First-principles data

Within r²SCAN, MgAl2O4 (magnesium aluminium oxide) (Fd-3m) (spinel structure, shear on (111) along [1-10], other stresses relaxed) is found to have a stiffness of the softest long-wavelength acoustic wave (at 24.5% shear strain) of 25.1 GPa.
Within RPBE, a C dangling bond back-bonded to three Si atoms near the interface of SiO2 on the polar (0001) and (000-1) faces of 4H-SiC (0.8 Å into the 4H-SiC from interface 2, the C face, (000-1), of 4H-SiC against SiO2, total charge 0, reaction: C-H + NH3 → C-NH2 + H2) (remark: one path at one site in one model; not checked against measurements) is found to have a forward barrier of 4.68 eV, a reverse barrier of 3.06 eV and a reaction energy (final less initial state) of 1.62 eV.
titanium-doped α-Ga2O3, R-3c, with Ti substituting for 1.56% of the Ga atoms (6.5×10²⁰ /cm³) (dopants neutral and periodically arranged, cell fixed at undoped r2SCAN, Wyckoff site symmetry 1, no SOC) was studied in LAK on r2SCAN geometries (remark: not checked against measurements; another form is close in energy, and other methods may prefer it), where its mean energy of the lowest minority-spin Ti d level in the conduction band (above the valence band edge) equals 5.58 eV, its bottom of the lowest minority-spin Ti d level in the conduction band (above the valence band edge) equals 5.53 eV, its top of the lowest minority-spin Ti d level in the conduction band (above the valence band edge) equals 5.64 eV, its filling of the lowest minority-spin Ti d level in the conduction band equals 0.0 % and its share on Ti of the lowest minority-spin Ti d level in the conduction band equals 83 %.
The band of the C-H stretch of CH2 bonded to C and N (the lower in wavenumber of 2 such; one mode per cell) at the reacting site after the step Hf(NEtMe)4 → Hf(NEtMe)3* + NEtMe* on bare buckled-dimer Ge(100)-p(2×2) surface (cell area 1.3 nm²) was studied in GGA-PBEsol (remark: another conformer than in r2SCAN+rVV10; the product may have lower forms), where its mean length of the stretching bonds equals 1.117 Å.
A Hf dopant on an In site (Hf(In)) in zinc blende indium monophosphide (F-43m) (charge +1, atom: P with 1 Hf at 2.50 Å and 3 In at 2.60 to 2.61 Å, 2.5 Å from the defect) was studied in PBEsol ΔSCF on r2SCAN geometries (remark: such values missed their lab check, which had only other elements; one k-point can split like atoms by about 0.3 eV), where its core-level P 2p binding-energy shift (relative to the perfect crystal) equals 0.19 eV.
an isolated P adatom on single-layer WS2 was studied in transition-state theory on rev-vdW-DF2 (remark: the same calculation in r2SCAN+rVV10 missed its lab check on barriers; the search for paths was incomplete; a saddle lies slightly off the traced path; assumes that the spin changes freely along the path; the prefactor is assumed, and may be tenfold off), where its rate per path of hopping in the easiest direction (25 °C) equals 16000 s⁻¹, its rate per path of hopping in the easiest direction (100 °C) equals 1.1e+06 s⁻¹, its rate per path of hopping in the easiest direction (250 °C) equals 1.4e+08 s⁻¹ and its rate per path of hopping in the easiest direction (400 °C) equals 2.2e+09 s⁻¹.
Within r²SCAN, an O atom (bonded to 3 Ga; 3.19 Å from the defect) at an O vacancy holding one H (charge +1; as H on metal; the missing O was bonded to 2 Ga and 1 Zn; nearest metals Ga at 1.7 Å, Zn at 1.8 Å, Ga at 3.0 Å, Zn at 3.3 Å and Ga at 3.5 Å) in amorphous Ga-Zn mixed oxide with a molar Ga-to-Zn ratio of 2:1 (remark: not checked against measurements; a learned potential made the glass; without the cell's charged background, about 0.2 eV higher per unit of positive charge; with the core hole its sign may differ) is found to have an initial-state O 1s binding-energy shift (relative to its element's mean in the defect-free film) of -0.15 eV and an initial-state O 1s binding-energy shift (relative to the same atom without the defect) of -0.12 eV.
Within HSE, a Fe interstitial (Fe(i)) in β-trisilicon tetranitride (energetically preferred configuration in each charge state) (remark: the supercell may bias an open shell's anisotropy; not checked against measurements) is found to have a change in formation energy at a hydrostatic volume change of -1.5% (charge +1, Fermi level at the valence band top) of 43 meV, a change in formation energy at a hydrostatic volume change of +1.5% (charge +1, Fermi level at the valence band top) of -41 meV, a change in formation energy at -2% biaxial strain in the (001) plane (charge +1, Fermi level at the valence band top) of 87 meV, a change in formation energy at +2% biaxial strain in the (001) plane (charge +1, Fermi level at the valence band top) of -57 meV, a change in formation energy at -1% strain under uniaxial stress along [100] in the most favourable orientation (charge +1, Fermi level at the valence band top) of 14 meV and a change in formation energy at +1% strain under uniaxial stress along [100] in the most favourable orientation (charge +1, Fermi level at the valence band top) of -7 meV.
Within HSE, a Si dopant on an Y site (Si(Y)) in bixbyite yttrium sesquioxide (Y site with 6 O ligands, mean bond length 2.28 Å, net spin moment 0 μB when the charge is +1 and 1 μB when it is 0) (remark: one charge is never the lowest (negative U)) is found to have a transition level above valence band (+1/0) of 4.95 eV and a transition level below conduction band (+1/0) of 0.71 eV.
Within HSE06-D3(BJ)//r2SCAN+rVV10 with a ωB97M-V cluster correction, the etch step (*O)3SiF + HF(g) → (*O)2SiF2 + *OH (HF breaking the Si-O back bond) on α-cristobalite SiO2(101) with 4.9 NH2 per nm² (1.63 nm² surface cell) (remark: r2SCAN+rVV10 missed its lab check on barriers; the surface is metastable, as it has a lower form) is found to have an activation barrier (from the adsorbed state) of 1.53 eV, a transition-state energy (relative to the separated reactants) of 0.90 eV and a reverse barrier of 0.72 eV.
Within r²SCAN, V_O in a-In-W-Zn-O (In:W:Zn = 3:1:2) (mean over sites, Fermi level at the conduction band minimum, against ½O2) (remark: a learned potential made the glass; not checked against measurements; single trapped electrons weren't searched, and may be lower in hybrids) is found to have a formation energy (charge +2) of 3.58 eV.
SiH4* → SiH3* + H* on Mo(110) precovered with 6.2 I/nm² (surface cell area 1.12 nm²) was studied in optB88-vdW//rev-vdW-DF2 (remark: the same calculation in rev-vdW-DF2 missed its lab check on clean surfaces' barriers; the layer rearranges into a higher form than its reference, and a lower one may exist; it may split as it lands; the saddle is mainly another motion than the bond's breaking), where its activation barrier from the adsorbed reactant equals 0.06 eV.
Within r2SCAN + T-matrix, a F dopant on an O site (F(O)) in periclase (magnesium monoxide) (q = +1) (remark: not checked against measurements; the defect's scattering is probably a little low; a charged defect's resonance can depend on the cell's size) is found to have a lowest resonant phonon-scattering frequency (sharp or broad, from the scattering phase shifts) of 8.1 THz.
The band of the symmetric C-H stretch of CH3 bonded to C (one mode per cell) at the reacting site after the step O-H* + Ru(EtCp)(dmpd) → O-Ru(EtCp)* + Hdmpd (dmpd = 2,4-dimethylpentadienyl) on hydroxylated (-111) face of monoclinic-phase HfO2 with singly coordinated OH at 2.3 nm⁻² and bridging OH at 2.3 nm⁻² (cell area 1.3 nm²) was studied in GGA-PBEsol (remark: not checked against measurements; the product may have lower forms), where its infrared intensity (per cell, field normal to the surface) equals 0.4 km/mol.
Within RPBE on rescaled r2SCAN geometries, an unsupported 0.71-nm-thick nanosheet with (0001) faces, made of WC (tungsten monocarbide) (P-6m2) (5 atomic layers thick, W-terminated top and bottom, top side covered with 6.8 ordered F adatoms per nm²) (remark: not checked against measurements) is found to have an adsorption energy per F atom (against ½ F2, negative if bound, without zero-point energy) of -3.37 eV.
Within DD-PBE0 on HSE06 geometries, a Cl dopant on an O site complexed with a native O interstitial (Cl(O)–O(i)) in corundum (aluminum(III) oxide) (charge 0, spin 1/2, about C1 symmetry, nucleus: Al with 7 O at 1.86 to 2.17 Å, 1.86 Å from the atom with the most spin) (remark: this charge is never the stable one; the isotropic part lacks core polarization) is found to have an isotropic ²⁷Al hyperfine coupling a of -35.8 MHz and an axial ²⁷Al hyperfine coupling b (A∥ = a + 2b) of 0.83 MHz.